DFT results

crystal  case  functional  Se-N distance [Å]  Se-O distance [Å]  N-Se-O angle [degrees]
gaseous Se(NH2)(OtBu)  name: amido(tert-butoxo)selenium  ωB97X-D3(BJ)  1.802  1.794  104